DFT results

NaAlSe2 [I4/mcm] by DFT (PBE) -> calculated density 3.65 g cm⁻³, decomposition energy ΔEd (compound minus competing phases) 19 meV per atom, E_coh 3.46 eV atom⁻¹
NaBaSF [P4/nmm] by DFT (r2SCAN) -> calculated density 3.89 g cm⁻³, E_coh 4.37 eV atom⁻¹
Sn2InRbSe6 [P1] by r²SCAN+rVV10 -> calculated density 4.83 g cm⁻³, decomposition energy ΔEd (compound minus competing phases) 9 meV per atom, E_coh 3.37 eV atom⁻¹ [expt.: Sn2InRbSe6 (trigonal): density 4.832 g/cm³ (single crystal, calculated from X-ray cell)]
Zr2O3 (zirconium sesquioxide) [P-4m2] by DFT (PBE) -> calculated density 6.70 g cm⁻³, decomposition energy ΔEd (compound minus competing phases) 29 meV per atom, E_coh 7.43 eV atom⁻¹, density of states at the Fermi energy 0.16 per eV per atom